Relaxed structures from a DFT study of the recoil ejection of Ag from the surface of bare Ag(100)

They can include metastable forms, forms that only their symmetry keeps from distorting, and reference structures, such as a clean host or a free molecule. Many lattices were held, and may come from another functional. Learned potentials proposed many of the starting structures, and made any amorphous part.

A slab (80 Ag atoms), relaxed in r2SCAN with the first 32 atoms held:
80
Lattice="11.5303 0 0 0 11.5303 0 0 0 22.1" pbc="T T F"
Ag 1.441 1.441 2
Ag 4.324 1.441 2
Ag 7.206 1.441 2
Ag 10.089 1.441 2
Ag 1.441 4.324 2
Ag 4.324 4.324 2
Ag 7.206 4.324 2
Ag 10.089 4.324 2
Ag 1.441 7.206 2
Ag 4.324 7.206 2
Ag 7.206 7.206 2
Ag 10.089 7.206 2
Ag 1.441 10.089 2
Ag 4.324 10.089 2
Ag 7.206 10.089 2
Ag 10.089 10.089 2
Ag 0 0 4.038
Ag 2.883 0 4.038
Ag 5.765 0 4.038
Ag 8.648 0 4.038
Ag 0 2.883 4.038
Ag 2.883 2.883 4.038
Ag 5.765 2.883 4.038
Ag 8.648 2.883 4.038
Ag 0 5.765 4.038
Ag 2.883 5.765 4.038
Ag 5.765 5.765 4.038
Ag 8.648 5.765 4.038
Ag 0 8.648 4.038
Ag 2.883 8.648 4.038
Ag 5.765 8.648 4.038
Ag 8.648 8.648 4.038
Ag 1.441 1.442 6.109
Ag 4.323 1.44 6.109
Ag 7.207 1.442 6.109
Ag 10.088 1.444 6.109
Ag 1.441 4.324 6.108
Ag 4.324 4.323 6.108
Ag 7.207 4.323 6.109
Ag 10.089 4.326 6.109
Ag 1.441 7.206 6.108
Ag 4.323 7.206 6.108
Ag 7.207 7.205 6.109
Ag 10.089 7.207 6.109
Ag 1.44 10.089 6.109
Ag 4.324 10.088 6.108
Ag 7.207 10.088 6.109
Ag 10.089 10.09 6.109
Ag 0 0.003 8.183
Ag 8.647 0.001 8.184
Ag -0.001 2.885 8.185
Ag 2.882 2.881 8.184
Ag 5.766 2.88 8.184
Ag 8.648 2.884 8.185
Ag 0 5.768 8.184
Ag 2.883 5.764 8.183
Ag 5.766 5.762 8.183
Ag 8.649 5.766 8.184
Ag 0 8.65 8.183
Ag 2.883 8.646 8.184
Ag 5.766 8.644 8.183
Ag 8.648 8.648 8.185
Ag 2.882 11.528 8.184
Ag 5.765 11.528 8.184
Ag 1.44 1.442 10.196
Ag 4.323 1.438 10.196
Ag 7.206 1.439 10.196
Ag 10.088 1.442 10.196
Ag 1.442 4.326 10.196
Ag 4.324 4.322 10.196
Ag 7.208 4.324 10.195
Ag 10.089 4.326 10.195
Ag 1.441 7.208 10.197
Ag 4.325 7.204 10.197
Ag 7.205 7.206 10.197
Ag 10.089 7.209 10.196
Ag 1.44 10.09 10.197
Ag 4.325 10.085 10.196
Ag 7.208 10.087 10.197
Ag 10.089 10.091 10.196
